DFT results

CH3CHCH2 adsorbed on Al-terminated RuAl(100) by r2SCAN+rVV10//rev-vdW-DF2 (remark: the same calculation in rev-vdW-DF2 missed its lab check on binding energies) → harmonic-oscillator adsorption free energy at 10 Pa, 200 °C 0.54 eV, harmonic-oscillator adsorption free energy at 10 Pa, 300 °C 0.80 eV, harmonic-oscillator adsorption free energy at 10 Pa, 400 °C 1.06 eV